First-principles data

DFT-r2SCAN gives AgPt (P4/nmm) (on the lattice of RuPt) a bulk resistivity × MFP, c direction of 14.87 10⁻¹⁶ Ω m².
DFT-PBEsol predicts that hexagonal ZnCaGe (No. 194) has a bulk resistivity × MFP, c direction of 107.6 10⁻¹⁶ Ω m².
DFT-r2SCAN predicts that trigonal Nb2HfC2N (No. 156) has a bulk resistivity × MFP, c direction of 17.06 10⁻¹⁶ Ω m².
DFT-PBEsol gives tetragonal ZrScGe (No. 129) a bulk resistivity × MFP, c direction of 25.43 10⁻¹⁶ Ω m².
DFT-r2SCAN predicts that trigonal Sn2AgAu2 (No. 164) has a bulk resistivity × MFP, c direction of 11.12 10⁻¹⁶ Ω m².
DFT-PBEsol predicts that trigonal TiHfN (No. 156) has a bulk resistivity × MFP, c direction of 8.065 10⁻¹⁶ Ω m².
DFT-r2SCAN predicts that tetragonal YLa2Mg (No. 119) has a bulk resistivity × MFP, c direction of 19.85 10⁻¹⁶ Ω m².
DFT-PBEsol predicts that tetragonal Al2Ru2LaB (No. 123) has a bulk resistivity × MFP, c direction of 19.44 10⁻¹⁶ Ω m².